DFT results

MACE-MPA-0 (machine-learned potential) run on Hf2MnIr (Fm-3m), substitutional copper impurity at the iridium site, site fraction 1/8 finished: substitution energy = 2.05 eV
r²SCAN+SOC run on HfPt2Au (P4/mmm), (110) surface, 4.9 Å film (remark: doubtful) finished: work function = 4.67 eV
r²SCAN+SOC run on Zr5TaAsN5 (P1), dopants far apart finished: density of states within about 0.4 eV of the Fermi energy = 0.347 states/eV per atom
r²SCAN run on Zr3TiTa6Si8 (P1) finished: ΔEf = -0.82 eV/atom
HSE06 run on Cu4SiGeTe6 (Cm) finished: ΔEf = -0.19 eV/atom
r²SCAN run on hexagonal delafossite ScCuO2, substitutional silicon impurity at the oxygen site, site fraction 1/16 finished: calculated widest DOS gap near the Fermi level EF = 1.222 eV, calculated E_gap (HOMO-LUMO) = 0.027 eV [measured: undoped ScCuO2 (phase not stated): optical gap = 3.3 eV]
optB88-vdW run on SrNbO3 (R-3c), neutral niobium-site vacancy, supercell size: 40 atoms (remark: doubtful) finished: density of states within about 0.4 eV of the Fermi energy = 0.143 states/eV per atom
PBEsol run on MgAg6Al (P-6m2) (remark: doubtful) finished: density of states within about 0.4 eV of the Fermi energy = 0.305 states/eV per atom
r²SCAN run on CsAuO (I4/mmm) finished: stiffness matrix element C44 = 5.90 GPa, isotropic Poisson ratio (VRH) = 0.330, polycrystalline P-wave velocity = 2.395 km s⁻¹, isotropic aggregate VS = 1.208 km s⁻¹, Debye temperature ΘD from the average sound velocity = 134.3 K
r²SCAN run on Ti3Ta4VC4 (P3m1), Hf substituting for Ti (site 1 of 3), 1 in 12 finished: density of states within about 0.4 eV of the Fermi energy = 0.572 states/eV per atom
HSE06 run on MnS2O6F2 (P-3), neutral sulfur-site vacancy, supercell size: 33 atoms (remark: doubtful) finished: calculated widest DOS gap near the Fermi level EF = 2.856 eV, calculated E_gap (HOMO-LUMO) = 2.856 eV, net spin magnetisation per cell = 9 Bohr magnetons, maximum site-projected spin moment = 3.686 Bohr magnetons
r²SCAN run on TiS2, Cl substituting for S in a sheet, 1 in 24 finished: work function = 5.64 eV
r²SCAN run on In4P2AsSb (P3m1) finished: mean atomic volume = 28.7 Å³ per atom
MACE-MPA-0 (machine-learned potential) run on SrAl2Te4 (I422), neutral aluminum-site vacancy, vs. pure elements, 28 atoms/cell finished: E_form = 2.64 eV
r²SCAN run on Pb2MgGeSe2S2 (C2) (remark: doubtful: the cell and its end members may not have kept one structure) finished: enthalpy of mixing ΔH_mix from the Pmm2 end members Pb2MgGeS4 and Pb2MgGeSe4 = 4.949 meV atom⁻¹
r²SCAN run on Rh2AgSe4 (I41/amd), neutral antisite silver on the rhodium sublattice, supercell size: 28 atoms finished: mean outward relaxation of the nearest neighbours around the defect = 0.126 angstrom, max. displacement of host atoms = 0.146 angstrom
r²SCAN+D3(BJ)-ATM run on stannite Cu2ZnSiTe4 (I-42m), substitutional niobium impurity at the zinc site, site fraction 1/4 finished: substitution energy = 2.01 eV
r²SCAN run on TaSn2 (I4/mcm) finished: a-axis length = 6.940 angstrom, c lattice constant = 5.551 angstrom
r²SCAN run on Co3In2O8 (C2/m) finished: avg. distance from In to its 6 NNs = 2.183 angstrom
HISS run on VMo3 (Fm-3m), (110) surface, 4.4 Å film finished: calculated bandgap energy = 0.00 eV
rVV10 run on VNCl4 (P-1), neutral nitrogen-site vacancy, vs. pure elements, 36 atoms/cell finished: E_form = -1.36 eV
r²SCAN+SOC run on Ti3Ta4SiC4 (P3m1), substitutional molybdenum impurity at the tantalum site (site 1 of 4), site fraction 1/16 finished: density of states within about 0.4 eV of the Fermi energy = 0.441 states/eV per atom
PET-MAD-S 1.6 (machine-learned potential) run on Ti4In (Immm), (010) surface, 5.8 Å thin film finished: surface energy = 1.94 J m-2
r²SCAN run on ordered ZnS0.25Se0.75 (Cm) finished: calculated bandgap energy = 1.97 eV